Crystal & Symmetry & Case & measured & Theory & Remark & Result \\
\hline
W$_{3}$Ta$_{3}$N$_{4}$ & P4mm & +1% uniaxial strain along [110] & - & MACE-MPA-0 (machine-learned potential) & - & total energy per atom referenced to zero strain 1.558 meV atom⁻¹; σ (uniaxial, tension positive) 4.262 GPa \\
Ga$_{4}$AsSb$_{3}$ & Amm2 & +1% uniaxial strain along [010], other dimensions held & - & SevenNet-0+D3(BJ) (machine-learned potential) & - & total energy per atom referenced to zero strain 0.591 meV atom⁻¹; σ (uniaxial, tension positive) 0.701 GPa \\
Ni$_{2}$MnP & Fm$\bar{3}$m & - & - & MACE-MPA-0 (machine-learned potential) & doubtful: the cell is unstable against strain in DFT & elastic tensor component C$_{11}$ 116.9 GPa; elastic tensor component C$_{12}$ 159.1 GPa; elastic tensor component C$_{44}$ -54.07 GPa \\
MoWO$_{6}$ & P2$_{1}$/m & +2.25% biaxial strain in the (001) plane & - & HSE06@PBE & - & calculated bandgap energy 3.09 eV \\
GaSBr & Pmmn & -3.6% uniaxial strain along [010], other dimensions held & - & LDA & - & total energy per atom referenced to zero strain 8.666 meV atom⁻¹; σ (uniaxial, tension positive) -3.738 GPa \\
Lu3ZrTe4 & Pm-3m & - & - & r2SCAN & - & N(E) within ~0.2 eV of E$_{F}$ 0.782 states/eV per atom \\
Ge2Y2Te5 & P-3m1 & -0.75% biaxial strain in the (0001) plane & - & rVV10 & - & softest optical mode frequency at q = 0 (negative if unstable) -34.91 cm⁻¹ \\
ZnCdMg$_{2}$O$_{4}$ & P3m1 & - & - & PBEsol & - & calculated minimum direct band gap 0.980 eV \\
zinc-blende SiC & - & - & band gap = 2.2 eV (β (cubic, diamond-type)) & B3LYP & - & calculated bandgap energy 3.01 eV \\
wurtzite BN & - & - & - & r2SCAN & doubtful: it includes the strain energy of another functional's geometry & total energy with respect to the Fmm2 structure 90.43 meV atom⁻¹ \\
Ti$_{2}$ScKO$_{6}$ & Amm2 & - & - & PBEsol & - & directional harmonic mean hole mass ⟨1/m$_{h}$*⟩⁻¹ 1.695 m0 \\
AlAuSe$_{2}$ & P3m1 & - & - & MACE-MPA-0 (machine-learned potential) & - & G$_{VRH}$ 7.34 GPa; Young's modulus (Voigt–Reuss–Hill average) 20.93 GPa; elastic tensor component C$_{11}$ 51.25 GPa; elastic tensor component C$_{12}$ 37.02 GPa; elastic tensor component C$_{13}$ 47.96 GPa; elastic tensor component C$_{33}$ 91.00 GPa \\